| crystal | space group | functional | result |
|---|---|---|---|
| PbSb2O6-type SrSb2O6 | - | r2SCAN meta-GGA | m*_DOS,e 0.43 m0; smallest principal value of the conduction-band effective mass tensor 0.38 m0; electron effective mass in the heaviest direction 0.57 m0; interband spacing to the next-higher band at the electron band edge 3.00 eV; DOS effective mass md* for holes 8.47 m0; hole effective mass in the lightest direction 3.07 m0 |
| RbBiF4 | #123 | r2SCAN meta-GGA | m*_DOS,e 0.56 m0; smallest principal value of the conduction-band effective mass tensor 0.45 m0; electron effective mass in the heaviest direction 0.91 m0; interband spacing to the next-higher band at the electron band edge 3.59 eV; DOS effective mass md* for holes 4.91 m0; hole effective mass in the lightest direction 3.70 m0 |
| CuCrS2 | #160 | r2SCAN meta-GGA | m*_DOS,e 8.80 m0; smallest principal value of the conduction-band effective mass tensor 1.65 m0; electron effective mass in the heaviest direction 44.36 m0; interband spacing to the next-higher band at the electron band edge 0.69 eV; DOS effective mass md* for holes 1.78 m0; hole effective mass in the lightest direction 0.91 m0 |
| Y2O2(CN2) | P63/mmc | r2SCAN meta-GGA | m*_DOS,e 0.85 m0; smallest principal value of the conduction-band effective mass tensor 0.66 m0; electron effective mass in the heaviest direction 1.61 m0; interband spacing to the next-higher band at the electron band edge 0.17 eV; DOS effective mass md* for holes 6.95 m0; hole effective mass in the lightest direction 2.36 m0 |
| MgCdBr4 | #166 | r2SCAN meta-GGA | m*_DOS,e 0.38 m0; smallest principal value of the conduction-band effective mass tensor 0.35 m0; electron effective mass in the heaviest direction 0.52 m0; interband spacing to the next-higher band at the electron band edge 1.79 eV; m*_DOS of holes (r2SCAN) 6.99 m0; hole effective mass in the lightest direction 2.47 m0 |
| Sr3(BO3)2 | #167 | r2SCAN+rVV10 | m*_DOS,e 0.49 m0; smallest principal value of the conduction-band effective mass tensor 0.36 m0; electron effective mass in the heaviest direction 0.58 m0; interband spacing to the next-higher band at the electron band edge 1.14 eV; DOS effective mass md* for holes 5.65 m0; hole effective mass in the lightest direction 2.04 m0 |
| Cs2Cd2IBr5 | #97 | r2SCAN+rVV10 | m*_DOS,e 0.24 m0; smallest principal value of the conduction-band effective mass tensor 0.21 m0; electron effective mass in the heaviest direction 0.27 m0; interband spacing to the next-higher band at the electron band edge 3.85 eV; DOS effective mass md* for holes 2.36 m0; hole effective mass in the lightest direction 1.07 m0 |
| SiS2 | #137 | r2SCAN+rVV10 | m*_DOS,e 0.59 m0; smallest principal value of the conduction-band effective mass tensor 0.29 m0; electron effective mass in the heaviest direction 2.54 m0; interband spacing to the next-higher band at the electron band edge 0.29 eV; DOS effective mass md* for holes 5.72 m0; hole effective mass in the lightest direction 0.64 m0 |
| AgLuS2 | #109 | r2SCAN meta-GGA | m*_DOS,e 0.29 m0; smallest principal value of the conduction-band effective mass tensor 0.24 m0; electron effective mass in the heaviest direction 0.33 m0; interband spacing to the next-higher band at the electron band edge 0.41 eV; DOS effective mass md* for holes 1.91 m0; hole effective mass in the lightest direction 0.43 m0 |
| Tl2Ba2Si2O7 | #166 | r2SCAN meta-GGA | m*_DOS,e 3.65 m0; smallest principal value of the conduction-band effective mass tensor 0.82 m0; electron effective mass in the heaviest direction 19.89 m0; interband spacing to the next-higher band at the electron band edge 1.83 eV; DOS effective mass md* for holes 4.65 m0; hole effective mass in the lightest direction 0.79 m0 |
| NaLaHgSe3 | #160 | r2SCAN+rVV10 | m*_DOS,e 0.17 m0; smallest principal value of the conduction-band effective mass tensor 0.13 m0; electron effective mass in the heaviest direction 0.36 m0; interband spacing to the next-higher band at the electron band edge 2.29 eV; DOS effective mass md* for holes 1.84 m0; hole effective mass in the lightest direction 0.78 m0 |
| CaSn(BO3)2 | #148 | r2SCAN meta-GGA | m*_DOS,e 0.73 m0; smallest principal value of the conduction-band effective mass tensor 0.59 m0; electron effective mass in the heaviest direction 1.28 m0; interband spacing to the next-higher band at the electron band edge 2.81 eV; DOS effective mass md* for holes 9.80 m0; hole effective mass in the lightest direction 2.48 m0 |
| příbramite (CuSbSe2) | - | r2SCAN+D4 | m*_DOS,e 1.52 m0; smallest vertical gap to the next band up among states near the conduction band edge 0.00 eV; smallest principal value of the conduction-band effective mass tensor 0.38 m0; electron effective mass in the heaviest direction 0.81 m0; interband spacing to the next-higher band at the electron band edge 0.00 eV; DOS effective mass md* for holes 3.28 m0 |
| InGaTeO6 | P312 | r2SCAN meta-GGA | m*_DOS,e 0.25 m0; smallest principal value of the conduction-band effective mass tensor 0.25 m0; electron effective mass in the heaviest direction 0.265 m0; interband spacing to the next-higher band at the electron band edge 4.82 eV; DOS effective mass md* for holes 17.185 m0; hole effective mass in the lightest direction 1.884 m0 |
| LiGaO2 | #141 | r2SCAN meta-GGA | m*_DOS,e 0.361 m0; smallest principal value of the conduction-band effective mass tensor 0.354 m0; electron effective mass in the heaviest direction 0.392 m0; interband spacing to the next-higher band at the electron band edge 2.63 eV; DOS effective mass md* for holes 5.484 m0; hole effective mass in the lightest direction 1.339 m0 |
| hexagonal HgO | - | r2SCAN meta-GGA | m*_DOS,e 2.35 m0; smallest principal value of the conduction-band effective mass tensor 0.59 m0; electron effective mass in the heaviest direction 2.57 m0; interband spacing to the next-higher band at the electron band edge 2.29 eV; DOS effective mass md* for holes 6.67 m0; hole effective mass in the lightest direction 1.60 m0 |
| BPS4 | #23 | r2SCAN meta-GGA | m*_DOS,e 1.87 m0; lightest-direction me* (r2SCAN) 0.75 m0; electron effective mass in the heaviest direction 3.89 m0; interband spacing to the next-higher band at the electron band edge 1.85 eV; DOS effective mass md* for holes 2.85 m0; hole effective mass in the lightest direction 0.99 m0 |
| MnGeAs2 | I-42d | r2SCAN meta-GGA | m*_DOS,e 0.77 m0; smallest principal value of the conduction-band effective mass tensor 0.62 m0; electron effective mass in the heaviest direction 1.27 m0; interband spacing to the next-higher band at the electron band edge 0.09 eV; DOS effective mass md* for holes 2.74 m0; hole effective mass in the lightest direction 0.85 m0 |
| Hg5Re2O10 | #14 | r2SCAN+rVV10 | m*_DOS,e 0.45 m0; smallest principal value of the conduction-band effective mass tensor 0.25 m0; electron effective mass in the heaviest direction 1.01 m0; interband spacing to the next-higher band at the electron band edge 1.38 eV; DOS effective mass md* for holes 2.78 m0; hole effective mass in the lightest direction 2.62 m0 |
| YSBr | Pmmn | r2SCAN meta-GGA | m*_DOS,e 1.32 m0; smallest principal value of the conduction-band effective mass tensor 0.62 m0; electron effective mass in the heaviest direction 1.73 m0; interband spacing to the next-higher band at the electron band edge 0.40 eV; DOS effective mass md* for holes 1.33 m0; hole effective mass in the lightest direction 0.28 m0 |
| AgHgScI6 | #149 | r2SCAN+rVV10 | m*_DOS,e 1.58 m0; smallest principal value of the conduction-band effective mass tensor 0.83 m0; electron effective mass in the heaviest direction 0.93 m0; interband spacing to the next-higher band at the electron band edge 0.92 eV; DOS effective mass md* for holes 4.26 m0; hole effective mass in the lightest direction 1.17 m0 |
| RbAcSiSe4 | P21/m | r2SCAN+rVV10 | m*_DOS,e 1.05 m0; smallest principal value of the conduction-band effective mass tensor 0.46 m0; electron effective mass in the heaviest direction 3.54 m0; interband spacing to the next-higher band at the electron band edge 0.50 eV; DOS effective mass md* for holes 2.52 m0; hole effective mass in the lightest direction 0.23 m0 |
| half-Heusler HfRhSb | F-43m | r2SCAN meta-GGA | m*_DOS,e 3.45 m0; smallest principal value of the conduction-band effective mass tensor 1.29 m0; electron effective mass in the heaviest direction 1.29 m0; interband spacing to the next-higher band at the electron band edge 0.43 eV; DOS effective mass md* for holes 1.69 m0; hole effective mass in the lightest direction 0.50 m0 |
| CsCd4Sb2I3 | P-4m2 | r2SCAN+rVV10 | m*_DOS,e 0.17 m0; smallest principal value of the conduction-band effective mass tensor 0.15 m0; electron effective mass in the heaviest direction 0.24 m0; interband spacing to the next-higher band at the electron band edge 0.91 eV; DOS effective mass md* for holes 3.21 m0; hole effective mass in the lightest direction 0.35 m0 |
| scheelite-type HfSiO4 | - | r2SCAN meta-GGA | m*_DOS,e 16.28 m0; smallest principal value of the conduction-band effective mass tensor 4.06 m0; electron effective mass in the heaviest direction 14.55 m0; interband spacing to the next-higher band at the electron band edge 0.24 eV; DOS effective mass md* for holes 6.03 m0; hole effective mass in the lightest direction 1.67 m0 |
| Ba2ZnTeO6 | #166 | r2SCAN meta-GGA | m*_DOS,e 0.40 m0; smallest principal value of the conduction-band effective mass tensor 0.34 m0; electron effective mass in the heaviest direction 0.62 m0; interband spacing to the next-higher band at the electron band edge 1.83 eV; DOS effective mass md* for holes 7.17 m0; hole effective mass in the lightest direction 2.10 m0 |
| MgCd2MnTe4 | I-42m | r2SCAN+rVV10 | m*_DOS,e 0.22 m0; smallest principal value of the conduction-band effective mass tensor 0.22 m0; electron effective mass in the heaviest direction 0.30 m0; interband spacing to the next-higher band at the electron band edge 0.29 eV; DOS effective mass md* for holes 2.22 m0; hole effective mass in the lightest direction 0.73 m0 |
| PbIBr | #62 | r2SCAN+rVV10 | m*_DOS,e 1.71 m0; smallest principal value of the conduction-band effective mass tensor 0.52 m0; electron effective mass in the heaviest direction 1.01 m0; interband spacing to the next-higher band at the electron band edge 0.02 eV; DOS effective mass md* for holes 5.23 m0; hole effective mass in the lightest direction 1.21 m0 |
| CsVBr3 | #194 | r2SCAN+U+rVV10 | m*_DOS,e 4.37 m0; smallest vertical gap to the next band up among states near the conduction band edge 0.00 eV; smallest principal value of the conduction-band effective mass tensor 4.31 m0; electron effective mass in the heaviest direction 4.50 m0; interband spacing to the next-higher band at the electron band edge 0.11 eV; DOS effective mass md* for holes 13.10 m0 |
| delafossite LuAgO2 | #166 | r2SCAN meta-GGA | m*_DOS,e 0.59 m0; smallest principal value of the conduction-band effective mass tensor 0.32 m0; electron effective mass in the heaviest direction 0.83 m0; interband spacing to the next-higher band at the electron band edge 4.19 eV; DOS effective mass md* for holes 4.37 m0; hole effective mass in the lightest direction 0.93 m0 |
| Sn6SiO8 | #216 | r2SCAN+rVV10 | m*_DOS,e 1.19 m0; smallest principal value of the conduction-band effective mass tensor 0.48 m0; electron effective mass in the heaviest direction 0.48 m0; interband spacing to the next-higher band at the electron band edge 1.52 eV; DOS effective mass md* for holes 6.47 m0; hole effective mass in the lightest direction 1.38 m0 |
| Mo2TeS3 | #156 | r2SCAN+D4 | m*_DOS,e 1.91 m0; smallest vertical gap to the next band up among states near the conduction band edge 0.87 eV; smallest principal value of the conduction-band effective mass tensor 0.41 m0; interband spacing to the next-higher band at the electron band edge 0.96 eV; DOS effective mass md* for holes 1.43 m0; closest approach in energy of the top valence band to the next lower band around the VBM 0.67 eV |